We ran r²SCAN+rVV10 on TaCl5 on the clean, siloxane-closed (0001) surface of α-quartz SiO2 (not dissociated, surface concentration 0.70E14 cm-2) (remark: not checked against measurements) and found that its ΔE_ads (negative means binding) is -0.42 eV.

We ran optB88-vdW//rev-vdW-DF2 on adsorbed CH3NCH2 on the Al-terminated γ-TiAl(110) surface (remark: the same calculation in rev-vdW-DF2 missed its lab check on binding energies) and found that its adsorption Gibbs free energy ΔG_ads(T, p) at T = 200 °C and p = 10 Pa, harmonic approximation is -0.16 eV, its adsorption Gibbs free energy ΔG_ads(T, p) at T = 300 °C and p = 10 Pa, harmonic approximation is 0.12 eV and its adsorption Gibbs free energy ΔG_ads(T, p) at T = 400 °C and p = 10 Pa, harmonic approximation is 0.40 eV.

We ran optB88-vdW//rev-vdW-DF2 on BBB adsorbed on Ru(0001) (remark: the same calculation in rev-vdW-DF2 missed its lab check) and found that its formation energy (reference species: BH3(g), H2(g)) is -3.54 eV.

When the third TS of the aqueous GaCl2(H2O)-AsH2 + H3PO4 reaction (Ga-As bond-breaking pathway, cluster model of GaAs) (3 further explicit waters, etchant at 1 mol/L, a path on which the metal first binds the new group; at this point: Ga-As breaks) is calculated with ωB97M-V/SMD//B3LYP-D4, the Ga(central)–As(leaving) Wiberg index is 0.28, the IAO net charge q(Ga) of the central atom is 0.97 e and the IAO charge on the leaving As is 0.22 e.